Q: What does HSE06 give for Si_P in ordered Ba₂AuAs₀.₅P₀.₅ [#10] (1 in every 4 substituted) (remark: doubtful: it includes the strain energy of another functional's geometry)?
A: The substitutional energy is 2.78 eV.

Q: What does PET-MAD-S 1.6 (machine-learned potential) give for Cu_Zn in SrMgZn [#187] (1 in every 12 substituted)?
A: The substitutional energy is 0.37 eV.

Q: What does r²SCAN+rVV10 give for neutral Va_Mo (site 4 of 4) in ordered MoS₀.₅Se₁.₅ [#25] (supercell size: 48 atoms) (remark: doubtful)?
A: The M_tot per cell is 4 μB.

Q: What does HSE06 give for a (100)-oriented YNbSi surface [#129] (11.9 Å thick film)?
A: The calculated band-gap energy is 0.00 eV.

Q: What does r2SCAN give for a (100)-oriented Ni₇Cu₃ surface [#12] (12.3 Å thick film)?
A: The work function is 4.57 eV.

Task: estimate the PBEsol result for neutral Va_P in LaIr₂GeP [#129] (30-atom cell, μi = μi(pure element)).
Answer: energy of formation 3.49 eV

Q: What does r2SCAN give for neutral Va_Te (site 3 of 8) in ordered Cd₀.₈₇₅Zn₀.₁₂₅Te [#156] (supercell size: 48 atoms)?
A: The calculated maximum bandgap in the neighbourhood of the Fermi energy is 1.074 eV and the calculated HOMO-LUMO energy gap ΔEHL is 1.074 eV.

Task: estimate the r2SCAN result for neutral Va_Sr (next to 12 Al, 3 Ca and 1 Sr) in ordered Sr₀.₇₅Ca₀.₂₅Al₂ [#8] (36-atom cell, μi = μi(pure element)) (remark: doubtful).
Answer: energy of formation 1.95 eV